compound; space group; case; measured; method; remark; net magnetic moment μ [Bohr magnetons per atom]
tetragonal Ca2FeNi3P4; P-4m2; -; -; BEEF-vdW; not the ground state; 0.17
Ba2MnMoO6; P4/mmm; -; -; r2SCAN; -; 0.41
monoclinic MoSn2S4Se2; C2/m; -; -; r2SCAN+rVV10; -; 0.22
hexagonal La3VSb5; P6_3/mcm; -; -; PBEsol; -; 0.14
cubic Cs3TbF6; Fm-3m; -; -; HSE06+SOC; -; 0.59
orthorhombic uranium diantimonide; Pnma; -; -; AM05; -; 0.70
CoAg; R-3m; +0.8% biaxial strain in the (0001) plane; -; PBEsol; -; 0.85
orthorhombic FePt2Mn; Pmmm; -; -; vdW-DF-cx; not the ground state; 1.85
hexagonal vanadium ditelluride; P6_3mc; -; -; HSE06; doubtful; 0.45
orthorhombic Hf2TiVO8; Immm; -; -; PBEsol; -; 0.08
trigonal FeSb2O6; P312; -; -; r2SCAN; -; 0.48
trigonal MoSn3Te8; P3m1; -; -; r2SCAN+rVV10; doubtful: it relaxed to a cell whose proportions differ from the given one's by over 8%; 0.02
tetragonal MnAuLi; I4mm; spins 120° spiral; -; PBEsol; -; 0.00
cubic CrCu3; Pm-3m; -; -; BEEF-vdW; not the ground state; 1.09
cubic Pb2RuBiO6; Fm-3m; -; -; PBEsol; -; 0.29
triclinic MnAu2Ag6; P-1; +2% uniaxial strain along [100], other dimensions held; -; v2-sregTM; -; 0.48
tetragonal FeNi6Ge; P4/mmm; -; -; LDA; -; 0.64
rutile vanadium dioxide; -; +4.5% shear strain between [001] and [100]; -; r2SCAN+D3(BJ); -; 0.33
TiNb2Mn3; P4/mmm; -; -; MS1; -; 0.00
cubic YTiF6; Fm-3m; +1% biaxial strain in the (110) plane; -; r2SCAN-L; -; 0.12
cubic Ni8N; Fm-3m; -; -; rMS-RPBEl; -; 0.36
fcc iron; -; -; Fe (fcc, Fm-3m): saturation moment per atom = 2.5 μB (film, metastable fcc, epitaxial, high-spin, lattice constant 3.65 A); MS2; -; 2.71
RbTiBr3; P63/mmc; -; -; PBEsol; -; 0.28
CrSCl; Pmmn; -0.5% biaxial strain in the (001) plane; -; LDA; -; 1.00